- WTa$_{5}$C$_{6}$ (C2/m): optPBE-vdW DOS near E$_{F}$ (about ±0.4 eV) 0.346 states/eV per atom
- ScPtNiSn (F-43m), neutral Ni-on-Sn antisite, 32-atom cell: GGA-PBEsol DOS near E$_{F}$ (about ±0.4 eV) 0.617 states/eV per atom